Simulation summary

Zn5SeS4 (I-4m2), interstitial S; r2SCAN with HSE06 band edges; donor level (+/0) above E_v 0.53 eV; donor level (+/0) below E_c 2.51 eV; transition level (0/2-) above E_v 2.93 eV; transition level (0/2-) below E_c 0.11 eV